According to r²SCAN, Ag2Cu3In (P-62m, no. 189) has a ρλ along the c-axis of 7.515 10⁻¹⁶ Ω m².

At the PBEsol level, Sc3Ni2Ga (P4/mmm, no. 123) shows a softest optical mode frequency at q = 0 (negative if unstable) of 98.80 cm-1, a basal-plane resistivity due to electron-phonon scattering at 300 K of 19.56 μΩ cm, a c-axis resistivity due to electron-phonon scattering at 300 K of 36.99 μΩ cm, an electron-phonon coupling constant λ of 0.414 and an electron MFP at 300 K of 4.631 nm.

According to evGW@r2SCAN, CaSbO2Cl (P21/m, no. 11) ((001) biaxial strain, ε = +2%) has a calculated E_g^dir of 6.077 eV.

At the SevenNet-l3i5 (machine-learned potential) level, LaPdSn (P-62m, no. 189) shows a ΔH_f of -0.95 eV per atom.